DFT results

Calculations on neutral antisite Mg on the Zr sublattice (site 2 of 2) in hexagonal InZr₄MgC₂ in No. 187 (32-atom supercell, referenced to the pure elements) with GGA-PBEsol yield a formation energy of 1.72 eV.
Calculations on neutral antisite Y on the Ag sublattice (site 1 of 3) in monoclinic Bi₂Ag₉Y in No. 12 (36-atom supercell, referenced to the pure elements) with LDA (remark: doubtful: it includes the strain energy of another functional's geometry) yield a formation energy of -1.58 eV.
With LDA, we obtain for a neutral Al-on-Ni antisite (site 2 of 3) in Rh2Ni5Al7 in P2/m (28-atom cell, from the pure elements) (remark: doubtful: it includes the strain energy of another functional's geometry) a formation energy of 1.41 eV.
Calculations on a neutral Zr monovacancy (next to 3 Si and 4 Zn) in orthorhombic ZnZr₂Si in No. 38 (28-atom supercell, referenced to the pure elements) with N12 (remark: doubtful: it includes the strain energy of another functional's geometry) yield a formation energy of 4.27 eV.
With r²SCAN, we obtain for neutral antisite La on the Al sublattice (site 1 of 3) in tetragonal Al₄CuAg₃La₂ in No. 115 (40-atom supercell, referenced to the pure elements) a formation energy of 1.10 eV.
Calculations on a neutral Zn monovacancy (4-fold site) in tetragonal Zn₃AgAu₄Sr₂ in No. 115 (30-atom supercell, referenced to the pure elements) with GGA-PBEsol yield a formation energy of 0.86 eV.
With r²SCAN, we obtain for a neutral In monovacancy (site 2 of 2) in monoclinic ordered In₀.₆Ga₀.₄P in No. 5 (30-atom supercell, referenced to the pure elements) a formation energy of 4.67 eV.
With r²SCAN+D3(BJ), we obtain for a neutral vanadium monovacancy (next to 6 S) in trigonal V₂W₂S₇Se in No. 156 (36-atom supercell, referenced to the pure elements) a formation energy of 5.82 eV.
Calculations on a neutral Y monovacancy (next to 7 Pd, 6 Y and 1 Zn) in trigonal ZnPd₂Y₃ in No. 164 (36-atom supercell, referenced to the pure elements) with optB88-vdW (remark: doubtful: it includes the strain energy of another functional's geometry) yield a formation energy of 1.22 eV.
With SOGGA11, we obtain for neutral interstitial H in monoclinic CoCa₅O₆ in No. 12 (36-atom supercell, referenced to the pure elements) (remark: doubtful: it includes the strain energy of another functional's geometry) a formation energy of 0.59 eV.
Calculations on neutral antisite Se on the Te sublattice (site 1 of 2) in triclinic Ga₃InTeSe₃ in No. 1 (32-atom supercell, referenced to the pure elements) with LDA (remark: doubtful: it includes the strain energy of another functional's geometry) yield a formation energy of -0.40 eV.
With GGA-PBEsol, we obtain for a neutral Te monovacancy (site 3 of 6) in monoclinic ordered Hg₀.₃₇₅Zn₀.₆₂₅Te in No. 8 (32-atom supercell, referenced to the pure elements) a formation energy of 3.02 eV.